Calculated properties

Task: estimate the collision-limit rate theory on PW6B95-D3(BJ)//ωB97X-D3(BJ) result for the gas-phase ligand exchange SiH(N(CH3)2)3 + AlCl3 → SiHCl(N(CH3)2)2 + Al(N(CH3)2)Cl2 (remark: not checked against measurements; no saddle was found, and the real rate may be far lower; the pair may be trapped as a complex; a second search found a slower path, over a saddle).
Answer: log10 of an upper bound on the rate constant in cm³ molecule⁻¹ s⁻¹ (100 °C, high-pressure limit) -9.8, log10 of an upper bound on the rate constant in cm³ molecule⁻¹ s⁻¹ (200 °C, high-pressure limit) -9.7, log10 of an upper bound on the rate constant in cm³ molecule⁻¹ s⁻¹ (300 °C, high-pressure limit) -9.6 and log10 of an upper bound on the rate constant in cm³ molecule⁻¹ s⁻¹ (400 °C, high-pressure limit) -9.6

Q: What does collision-limit rate theory on PW6B95-D3(BJ)//ωB97X-D3(BJ) give for the gas-phase protolysis Rh(acac)(cod) + CH3CH(CH3)OH → Rh(CH3CH(CH3)O)(cod) + Hacac (Hacac: acetylacetone (enol), acac: acetylacetonate, cod: 1,5-cyclooctadiene) (remark: the same calculation in ωB97M-V missed its lab check on rates; no saddle was found, and the real rate may be far lower)?
A: The log10 of an upper bound on the rate constant in cm³ molecule⁻¹ s⁻¹ (100 °C, high-pressure limit) is -26.2, the log10 of an upper bound on the rate constant in cm³ molecule⁻¹ s⁻¹ (200 °C, high-pressure limit) is -22.6, the log10 of an upper bound on the rate constant in cm³ molecule⁻¹ s⁻¹ (300 °C, high-pressure limit) is -20.2 and the log10 of an upper bound on the rate constant in cm³ molecule⁻¹ s⁻¹ (400 °C, high-pressure limit) is -18.5.

Q: What does collision-limit rate theory on ωB97M-V//ωB97X-D3(BJ) give for the gas-phase ligand exchange Sc(Me-amd)Cp2 + AlH3 → ScHCp2 + AlH2(Me-amd) (Me-amd: N,N'-dimethylacetamidinate) (remark: not checked against measurements; no saddle was found, and the real rate may be far lower; one step's saddle wasn't found in DFT; the pair may be trapped as a complex)?
A: The log10 of an upper bound on the rate constant in cm³ molecule⁻¹ s⁻¹ (100 °C, high-pressure limit) is -9.5, the log10 of an upper bound on the rate constant in cm³ molecule⁻¹ s⁻¹ (200 °C, high-pressure limit) is -9.4, the log10 of an upper bound on the rate constant in cm³ molecule⁻¹ s⁻¹ (300 °C, high-pressure limit) is -9.3 and the log10 of an upper bound on the rate constant in cm³ molecule⁻¹ s⁻¹ (400 °C, high-pressure limit) is -9.3.

Task: estimate the collision-limit rate theory on CCSD(T)//ωB97X-D3(BJ) result for gas-phase ligand exchange between TiH₂I₂ and BH₃ to form TiH₃I and BH₂I (remark: not checked against measurements; no saddle was found, and the real rate may be far lower; the pair may be trapped as a complex).
Answer: log10 of an upper bound on the rate constant in cm³ molecule⁻¹ s⁻¹ (100 °C, high-pressure limit) -27.7, log10 of an upper bound on the rate constant in cm³ molecule⁻¹ s⁻¹ (200 °C, high-pressure limit) -23.7, log10 of an upper bound on the rate constant in cm³ molecule⁻¹ s⁻¹ (300 °C, high-pressure limit) -21.0 and log10 of an upper bound on the rate constant in cm³ molecule⁻¹ s⁻¹ (400 °C, high-pressure limit) -19.1

Task: estimate the collision-limit rate theory on PBE0-D3(BJ)//ωB97X-D3(BJ) result for gas-phase Rh(acac)(cod) + H₂O₂ → Rh(OOH)(cod) + Hacac (Hacac: acetylacetone (enol), acac: acetylacetonate, cod: 1,5-cyclooctadiene) (remark: the same calculation in ωB97M-V missed its lab check on rates; no saddle was found, and the real rate may be far lower; a second search found a slower path, over a saddle).
Answer: log10 of an upper bound on the rate constant in cm³ molecule⁻¹ s⁻¹ (100 °C, high-pressure limit) -20.8, log10 of an upper bound on the rate constant in cm³ molecule⁻¹ s⁻¹ (200 °C, high-pressure limit) -18.0, log10 of an upper bound on the rate constant in cm³ molecule⁻¹ s⁻¹ (300 °C, high-pressure limit) -16.2 and log10 of an upper bound on the rate constant in cm³ molecule⁻¹ s⁻¹ (400 °C, high-pressure limit) -14.9

Q: What does collision-limit rate theory on ωB97M-V//ωB97X-D3(BJ) give for the gas-phase protolysis Cu(hfac)(vtms) + N2H4 → Cu(NH2NH)(vtms) + Hhfac (Hhfac: hexafluoroacetylacetone (enol), hfac: hexafluoroacetylacetonate, vtms: vinyltrimethylsilane, SiC5H12) (remark: this method missed its lab check on rates; no saddle was found, and the real rate may be far lower)?
A: The log10 of an upper bound on the rate constant in cm³ molecule⁻¹ s⁻¹ (100 °C, high-pressure limit) is -30.7, the log10 of an upper bound on the rate constant in cm³ molecule⁻¹ s⁻¹ (200 °C, high-pressure limit) is -25.8, the log10 of an upper bound on the rate constant in cm³ molecule⁻¹ s⁻¹ (300 °C, high-pressure limit) is -22.6 and the log10 of an upper bound on the rate constant in cm³ molecule⁻¹ s⁻¹ (400 °C, high-pressure limit) is -20.4.

Task: estimate the collision-limit rate theory on r2SCAN-D4//ωB97X-D3(BJ) result for the gas-phase reaction RhH₂Cl + H₂ → RhH₃ + HCl (remark: the same calculation in ωB97M-V missed its lab check on rates; no saddle was found, and the real rate may be far lower).
Answer: log10 of an upper bound on the rate constant in cm³ molecule⁻¹ s⁻¹ (100 °C, high-pressure limit) -13.1, log10 of an upper bound on the rate constant in cm³ molecule⁻¹ s⁻¹ (200 °C, high-pressure limit) -12.2, log10 of an upper bound on the rate constant in cm³ molecule⁻¹ s⁻¹ (300 °C, high-pressure limit) -11.6 and log10 of an upper bound on the rate constant in cm³ molecule⁻¹ s⁻¹ (400 °C, high-pressure limit) -11.2

Q: What does collision theory for hard spheres 5 Å across give for the gas-phase protolysis Ti(N(CH3)2)2Cl2 + HCOOH → Ti(N(CH3)2)(HCOO)Cl2 + HN(CH3)2 (remark: not checked against measurements; no saddle was found, and the real rate may be far lower)?
A: The log10 of an upper bound on the rate constant in cm³ molecule⁻¹ s⁻¹ (100 °C, high-pressure limit) is -9.4, the log10 of an upper bound on the rate constant in cm³ molecule⁻¹ s⁻¹ (200 °C, high-pressure limit) is -9.4, the log10 of an upper bound on the rate constant in cm³ molecule⁻¹ s⁻¹ (300 °C, high-pressure limit) is -9.4 and the log10 of an upper bound on the rate constant in cm³ molecule⁻¹ s⁻¹ (400 °C, high-pressure limit) is -9.3.

Q: What does collision-limit rate theory on r2SCAN-D4//ωB97X-D3(BJ) give for gas-phase ligand exchange between HfH₂(CH₃O)₂ and BH₃ to form HfH₃(CH₃O) and BH₂OCH₃ (remark: not checked against measurements; no saddle was found, and the real rate may be far lower; the pair may be trapped as a complex)?
A: The log10 of an upper bound on the rate constant in cm³ molecule⁻¹ s⁻¹ (100 °C, high-pressure limit) is -16.9, the log10 of an upper bound on the rate constant in cm³ molecule⁻¹ s⁻¹ (200 °C, high-pressure limit) is -15.2, the log10 of an upper bound on the rate constant in cm³ molecule⁻¹ s⁻¹ (300 °C, high-pressure limit) is -14.2 and the log10 of an upper bound on the rate constant in cm³ molecule⁻¹ s⁻¹ (400 °C, high-pressure limit) is -13.4.

Task: estimate the collision theory for hard spheres 5 Å across result for the gas-phase abstraction SiH(N(CH3)2)3 + OH → SiH(N(CH2)(CH3))(N(CH3)2)2 + H2O (remark: not checked against measurements; no saddle was found, and the real rate may be far lower).
Answer: log10 of an upper bound on the rate constant in cm³ molecule⁻¹ s⁻¹ (100 °C, high-pressure limit) -9.2, log10 of an upper bound on the rate constant in cm³ molecule⁻¹ s⁻¹ (200 °C, high-pressure limit) -9.2, log10 of an upper bound on the rate constant in cm³ molecule⁻¹ s⁻¹ (300 °C, high-pressure limit) -9.2 and log10 of an upper bound on the rate constant in cm³ molecule⁻¹ s⁻¹ (400 °C, high-pressure limit) -9.1

Q: What does collision-limit rate theory on ωB97M-V//ωB97X-D3(BJ) give for the gas-phase reaction HfI₄ + HCOOH → Hf(HCOO)I₃ + HI (remark: this method missed its lab check on rates; no saddle was found, and the real rate may be far lower; a second search found a slower path, over a saddle)?
A: The log10 of an upper bound on the rate constant in cm³ molecule⁻¹ s⁻¹ (100 °C, high-pressure limit) is -9.5, the log10 of an upper bound on the rate constant in cm³ molecule⁻¹ s⁻¹ (200 °C, high-pressure limit) is -9.4, the log10 of an upper bound on the rate constant in cm³ molecule⁻¹ s⁻¹ (300 °C, high-pressure limit) is -9.4 and the log10 of an upper bound on the rate constant in cm³ molecule⁻¹ s⁻¹ (400 °C, high-pressure limit) is -9.4.

Task: estimate the collision-limit rate theory on ωB97M-V//ωB97X-D3(BJ) result for gas-phase ligand exchange between HfH₃Cl and AlH₃ to form HfH₄ and AlH₂Cl (remark: not checked against measurements; no saddle was found, and the real rate may be far lower; the pair may be trapped as a complex).
Answer: log10 of an upper bound on the rate constant in cm³ molecule⁻¹ s⁻¹ (100 °C, high-pressure limit) -17.9, log10 of an upper bound on the rate constant in cm³ molecule⁻¹ s⁻¹ (200 °C, high-pressure limit) -16.1, log10 of an upper bound on the rate constant in cm³ molecule⁻¹ s⁻¹ (300 °C, high-pressure limit) -14.9 and log10 of an upper bound on the rate constant in cm³ molecule⁻¹ s⁻¹ (400 °C, high-pressure limit) -14.1

Task: estimate the collision-limit rate theory on PW6B95-D3(BJ)//ωB97X-D3(BJ) result for the gas-phase reaction Zr(NH₂)₂F₂ + NH₃ → Zr(NH₂)₃F + HF (remark: the same calculation in ωB97M-V missed its lab check on rates; no saddle was found, and the real rate may be far lower).
Answer: log10 of an upper bound on the rate constant in cm³ molecule⁻¹ s⁻¹ (100 °C, high-pressure limit) -26.1, log10 of an upper bound on the rate constant in cm³ molecule⁻¹ s⁻¹ (200 °C, high-pressure limit) -22.6, log10 of an upper bound on the rate constant in cm³ molecule⁻¹ s⁻¹ (300 °C, high-pressure limit) -20.2 and log10 of an upper bound on the rate constant in cm³ molecule⁻¹ s⁻¹ (400 °C, high-pressure limit) -18.5

Task: estimate the collision-limit rate theory on r2SCAN-D4//ωB97X-D3(BJ) result for gas-phase ligand exchange between Hf(CH₃O)₄ and GeH₄ to form HfH(CH₃O)₃ and GeH₃OCH₃ (remark: not checked against measurements; no saddle was found, and the real rate may be far lower).
Answer: log10 of an upper bound on the rate constant in cm³ molecule⁻¹ s⁻¹ (100 °C, high-pressure limit) -27.9, log10 of an upper bound on the rate constant in cm³ molecule⁻¹ s⁻¹ (200 °C, high-pressure limit) -23.5, log10 of an upper bound on the rate constant in cm³ molecule⁻¹ s⁻¹ (300 °C, high-pressure limit) -20.6 and log10 of an upper bound on the rate constant in cm³ molecule⁻¹ s⁻¹ (400 °C, high-pressure limit) -18.5

Q: What does collision theory for hard spheres 5 Å across give for the gas-phase abstraction Ir(CH3NC(CH3)NCH3)(CO)₂ + OH → Ir(CH₃NC(CH₃)NCH₂)(CO)₂ + H₂O (Me-amd: N,N'-dimethylacetamidinate) (remark: not checked against measurements; no saddle was found, and the real rate may be far lower; a second search found a slower path, over a saddle)?
A: The log10 of an upper bound on the rate constant in cm³ molecule⁻¹ s⁻¹ (100 °C, high-pressure limit) is -9.3, the log10 of an upper bound on the rate constant in cm³ molecule⁻¹ s⁻¹ (200 °C, high-pressure limit) is -9.2, the log10 of an upper bound on the rate constant in cm³ molecule⁻¹ s⁻¹ (300 °C, high-pressure limit) is -9.2 and the log10 of an upper bound on the rate constant in cm³ molecule⁻¹ s⁻¹ (400 °C, high-pressure limit) is -9.1.

Q: What does collision-limit rate theory on PBE0-D3(BJ)//ωB97X-D3(BJ) give for the gas-phase protolysis MoH3Cl2 + H2 → MoH4Cl + HCl (remark: the same calculation in ωB97M-V missed its lab check on rates; no saddle was found, and the real rate may be far lower)?
A: The log10 of an upper bound on the rate constant in cm³ molecule⁻¹ s⁻¹ (100 °C, high-pressure limit) is -27.9, the log10 of an upper bound on the rate constant in cm³ molecule⁻¹ s⁻¹ (200 °C, high-pressure limit) is -23.7, the log10 of an upper bound on the rate constant in cm³ molecule⁻¹ s⁻¹ (300 °C, high-pressure limit) is -20.9 and the log10 of an upper bound on the rate constant in cm³ molecule⁻¹ s⁻¹ (400 °C, high-pressure limit) is -19.0.